First-principles data

Cd$_2$SiGeN$_4$ (#156), 2/2 SL by GGA-PBEsol -> calculated band gap 0.00 eV